formula  symmetry  system  method  remark  result
trigonal SnSi<sub>5</sub>C<sub>6</sub>  P3m1, no. 156  +2.4% biaxial strain in the (0001) plane, other dimensions held  PBE+D3  doubtful: it includes the strain energy of another functional's geometry  E(ε) − E(0) 23.20 meV/atom
BaSrZr2O6  Pmm2  +3% uniaxial strain along [001], other dimensions held  DFT-PBEsol  -  E(ε) − E(0) 8.443 meV/atom; applied uniaxial stress (σ > 0 for tension) 5.578 GPa
monoclinic ordered Sc<sub>0.6</sub>In<sub>0.4</sub>N  C2/m, no. 12  -2.25% uniaxial strain along [001]  PET-OMat-S+D3(BJ) (machine-learned potential)  -  E(ε) − E(0) 5.909 meV/atom; applied uniaxial stress (σ > 0 for tension) -7.145 GPa
orthorhombic FeCoB (iron cobalt boride)  Ima2, no. 46  +3% biaxial strain in the (001) plane  MACE-MPA-0 (machine-learned potential)  -  E(ε) − E(0) 22.43 meV/atom; average in-plane normal stress (+ tensile, − compressive) 13.06 GPa